r²SCAN predicts that ZnIn2Ga6 in P2/m has a mean Bader charge on zinc atoms of 0.04 e, a mean Bader charge on indium atoms of 0.17 e and a mean Bader charge on gallium atoms of -0.06 e. r²SCAN gives UO3 (uranium(VI) oxide) in Pm-3m a mean Bader charge on uranium atoms of 3.09 e and a mean Bader charge on oxygen atoms of -1.03 e. r²SCAN+rVV10 gives AgSbSe2 (silver antimony selenide) in Cm a mean Bader charge on silver atoms of 0.39 e, a mean Bader charge on antimony atoms of 0.92 e and a mean Bader charge on selenium atoms of -0.65 e. r²SCAN predicts that TiPdCuSn in F-43m has a mean Bader charge on titanium atoms of 1.39 e, a mean Bader charge on palladium atoms of -1.07 e, a mean Bader charge on copper atoms of -0.42 e and a mean Bader charge on tin atoms of 0.10 e. r²SCAN gives CsKSiO3 in P-1 a mean Bader charge on cesium atoms of 0.86 e, a mean Bader charge on potassium atoms of 0.86 e, a mean Bader charge on silicon atoms of 3.26 e and a mean Bader charge on oxygen atoms of -1.66 e. r²SCAN+rVV10 predicts that NiP2Se6 in C2 has a mean Bader charge on nickel atoms of 0.55 e, a mean Bader charge on phosphorus atoms of 0.36 e and a mean Bader charge on selenium atoms of -0.21 e. r²SCAN gives Ca2ZnIn8 in P4/mmm a mean Bader charge on calcium atoms of 1.30 e, a mean Bader charge on zinc atoms of -0.19 e and a mean Bader charge on indium atoms of -0.30 e. r²SCAN gives Ta3Be2B4 in C2/m a mean Bader charge on tantalum atoms of 1.37 e, a mean Bader charge on beryllium atoms of 1.41 e and a mean Bader charge on boron atoms of -1.73 e. r²SCAN+rVV10 gives BaSrPbBr6 in P-31c a mean Bader charge on barium atoms of 1.59 e, a mean Bader charge on strontium atoms of 1.59 e, a mean Bader charge on lead atoms of 1.22 e and a mean Bader charge on bromine atoms of -0.73 e. r²SCAN predicts that ordered Ba0.25Sr0.75Zn in P4/mmm has a mean Bader charge on barium atoms of 1.00 e, a mean Bader charge on strontium atoms of 1.23 e and a mean Bader charge on zinc atoms of -1.18 e. r²SCAN gives Ca2Mg3Ir2 in C2/m a mean Bader charge on calcium atoms of 1.31 e, a mean Bader charge on magnesium atoms of 1.29 e and a mean Bader charge on iridium atoms of -3.25 e. r²SCAN predicts that Sc8C3P2 in C2/m has a mean Bader charge on scandium atoms of 1.47 e, a mean Bader charge on carbon atoms of -2.45 e and a mean Bader charge on phosphorus atoms of -2.23 e. r²SCAN gives CrMnFe2 in F-43m a mean Bader charge on chromium atoms of 0.39 e, a mean Bader charge on manganese atoms of 0.08 e and a mean Bader charge on iron atoms of -0.24 e. r²SCAN predicts that ZrGe2 in Cmcm has a mean Bader charge on zirconium atoms of 1.47 e and a mean Bader charge on germanium atoms of -0.74 e. r²SCAN predicts that Y5GeS5 in C2/m has a mean Bader charge on yttrium atoms of 1.88 e, a mean Bader charge on germanium atoms of -2.09 e and a mean Bader charge on sulfur atoms of -1.46 e. r²SCAN predicts that BaRh in Cmcm has a mean Bader charge on barium atoms of 1.12 e and a mean Bader charge on rhodium atoms of -1.12 e. r²SCAN predicts that MgPd14In in P4/mmm has a mean Bader charge on magnesium atoms of 1.62 e, a mean Bader charge on palladium atoms of -0.18 e and a mean Bader charge on indium atoms of 0.88 e. r²SCAN+U+rVV10 gives KMn5Br12 in C2/m a mean Bader charge on potassium atoms of 0.82 e, a mean Bader charge on manganese atoms of 1.36 e and a mean Bader charge on bromine atoms of -0.64 e. r²SCAN+U gives NaLi2TiCl6 in P1 a mean Bader charge on sodium atoms of 0.88 e, a mean Bader charge on lithium atoms of 0.92 e, a mean Bader charge on titanium atoms of 1.95 e and a mean Bader charge on chlorine atoms of -0.78 e. r²SCAN+rVV10 predicts that Ba6GaBr5 in C2/m has a mean Bader charge on barium atoms of 1.19 e, a mean Bader charge on gallium atoms of -2.26 e and a mean Bader charge on bromine atoms of -0.98 e. r²SCAN gives Ca11Mg9Zn4 in Cmmm a mean Bader charge on calcium atoms of 1.23 e, a mean Bader charge on magnesium atoms of -0.61 e and a mean Bader charge on zinc atoms of -2.01 e. r²SCAN predicts that URh2Ge2 in I4/mmm has a mean Bader charge on uranium atoms of 1.61 e, a mean Bader charge on rhodium atoms of -0.66 e and a mean Bader charge on germanium atoms of -0.15 e. r²SCAN predicts that Mg2Ru5P3 in Cmc21 has a mean Bader charge on magnesium atoms of 1.64 e, a mean Bader charge on ruthenium atoms of -0.34 e and a mean Bader charge on phosphorus atoms of -0.53 e. r²SCAN gives Heusler Co2FeSn a mean Bader charge on cobalt atoms of -0.29 e, a mean Bader charge on iron atoms of 0.38 e and a mean Bader charge on tin atoms of 0.20 e.